Calculated properties

compound, symmetry, system, theory, remark, result
LaZnIn, "P63mc, No. 186", "point defect Ge_In, substitution level 1/8", HSE06 hybrid DFT, -, DOS near EF (about ±0.4 eV) 0.329 states/eV per atom
Nb6WC2N5, "P1, No. 1", "point defect N_C× (next to 6 Nb), calculated in a cell of 28 atoms", r2SCAN meta-GGA, -, DOS near EF (about ±0.4 eV) 0.233 states/eV per atom
Sb8Te3, "C2/m, No. 12", "point defect I_Te (6-fold site), substitution level 1/9", rVV10, -, DOS near EF (about ±0.4 eV) 0.344 states/eV per atom
Hf2MoC2N, Imm2, -, HSE06 hybrid DFT, -, computed bandgap 0.00 eV
Ca3Bi2Sb, "P63/mcm, No. 193", "(10-10) surface plane, 14.3 Å thick film", DFT (PBEsol), doubtful, surface energy per unit area 0.60 J m-2
WMn2Si, "P4/mmm, No. 123", "point defect Ga_Si, substitution level 1/8", PET-OMat-S (machine-learned potential), -, energy of substitution 0.78 eV
MnPt2Zn8, "Immm, No. 71", -, HSE06 hybrid DFT, not the ground state; doubtful: it includes the strain energy of another functional's geometry, ΔHf -0.33 eV/atom
Sc4GaN5, I4/mmm, "In substituting for Sc (site 2 of 2), 1 in 20", r2SCAN meta-GGA, -, lattice constant a 3.171 Å; c-axis lattice parameter 22.25 Å; ⟨d⟩ from the doped site to its 6 NNs 2.311 Å; per-atom volume change ΔV/V0 0.484 %